Computed values

formula & symmetry & functional & lowest optical phonon frequency at Γ (imaginary shown as negative) [cm⁻¹] \\
\hline
Sc4RhAg3 & P4/mmm & DFT-HSE06 & 60.91 \\